Simulation summary

formula, symmetry, case, measured, theory, remark, result
NiAu2Zn2, C2/m, "(001) slab, 10.6 Å thick", -, LDA, doubtful: it includes the strain energy of another functional's geometry, E_surf 1.49 J m-2
Ru4Co7Ni, P3m1, -, -, PBEsol, -, cell parameter a 2.578 Å; c-axis lattice parameter 23.97 Å
Cs2NiBrCl5, I4mm, "substitutional Te impurity at the Br site (Te_Br), substituted fraction x = 1/4", -, HSE06, -, net spin magnetic moment per cell 3 Bohr magnetons; largest local magnetic moment (spin contribution) 0.964 Bohr magnetons
Ta5Rh4Pd, P4/mmm, "(101) surface, 11.2 Å film", -, PBEsol, -, calculated band gap 0.00 eV
Ta5Nb3O12, P1, -, -, r2SCAN, -, m_h* (harmonic average over directions) 1.356 m0; formation energy referenced to the R-3 phases of Nb2O3 and Ta2O3 -25.70 meV per atom
Mn2CoAl, P4mm, -, -, HSE06, -, calculated band gap 0.00 eV
BaSeAs2O8, C2/m, -, -, r2SCAN, -, bulk modulus K 57 GPa
SrCaMgAsSb, Cmc2_1, "(110) slab, 8.7 Å thick", -, r2SCAN, -, E_surf 0.92 J m-2
Sc3Fe2Co7, R-3m, "substitutional Os impurity at the Fe site (Os_Fe), substituted fraction x = 1/6", -, SOGGA, -, density of states within about 0.4 eV of the Fermi energy 1.249 states/eV per atom; electron spin polarization in an energy window around E_F -31.01 %; net spin magnetic moment per cell 27.55 Bohr magnetons; largest local magnetic moment (spin contribution) 2.245 Bohr magnetons
YTaGe, P4/nmm, "(100) slab, 8.0 Å thick", -, vdW-DF3-opt1, -, work function φ 3.89 eV
TiRh6Al5, Cmmm, "(010) slab, 19.0 Å thick", -, PBEsol, -, density of states within about 0.2 eV of the Fermi energy 0.426 states/eV per atom
TbNiSb2, P4/nmm, "(100) slab, 4.3 Å thick", -, PBEsol, -, ⟨d_NN⟩ 2.649 Å; separation of the film's two opposite outermost atomic planes 3.228 Å; minimum interatomic distance 2.525 Å
CdSe, P42/mnm, "(001) surface, 6.5 Å film", "bulk CdSe (wurtzite, P63mc): band gap 1.75 eV (298 K)", GLLB-SC, -, calculated band gap 2.77 eV
Zn3Al, P4/mmm, "neutral Zn monovacancy (V_Zn) (next to 4 Al and 8 Zn), periodic cell with 32 atoms", -, r2SCAN, -, average outward relaxation of the first-neighbor shell around the defect -0.040 Å; largest host-atom relaxation distance 0.084 Å
SrAuP, P6_3/mmc, "(11-20) slab, 6.5 Å thick", -, HSE06, -, conduction band minimum below the vacuum level 3.56 eV
V2Ru, I4/mmm, "neutral Ru monovacancy (v_Ru), periodic cell with 27 atoms", -, mBEEF, -, density of states within about 0.4 eV of the Fermi energy 0.810 states/eV per atom